Simulation summary

monoclinic Al1 As1 Ga3 N2 P1 (Pm, No. 6) | rMS-RPBEl | ΔE_mix vs. Pm Ga₃AlP₃As and Pm Ga₃AlN₃As: 22.38 meV atom⁻¹